{"compound": "(111) facet of CaF2", "system": "ligand transfer F* + SiHCl(CH3)2 → Cl* + SiHF(CH3)2, which hands Cl to a top Ca atom (originally bonded to 7 F), 1.52 nm² cell", "method": "r²SCAN+rVV10", "Bader atomic charge of the reacting calcium atom in the transition-state structure [e]": 1.69, "Bader atomic charge of the reacting fluorine atom in the transition-state structure [e]": -0.90, "Bader atomic charge of the reacting silicon atom in the transition-state structure [e]": 2.96, "Bader atomic charge of the reacting chlorine atom in the transition-state structure [e]": -0.78}